Computed values

We ran HSEsol on the (100) surface of TiV5 in Cmmm (8.6 Å film) (remark: doubtful: it includes the strain energy of another functional's geometry) and found that its specific surface energy is 2.5 J/m2.
We ran r2SCAN+D3(BJ) on Sn_Zr in zirconium pentatelluride in Cmcm (substitution level 1/6) (remark: doubtful) and found that its substitution energy E_sub is 4.4 eV.